Simulation summary

D022 VAl3 (I4/mmm), Hg substituting for Al (site 2 of 2), 1 in 27 by r2SCAN+SOC -> substitutional energy 1.22 eV